Computed values

[r2SCAN+rVV10] C5H7N3O2S (P21/c): zz component of the S electric-field-gradient tensor in its principal axis system = 22.5 ×10²¹ V/m², electric field gradient asymmetry η at the sulfur nucleus = 0.35, magnitude of e²qQ/h at the S site = 37.7 MHz, highest S NQR frequency = 19.2 MHz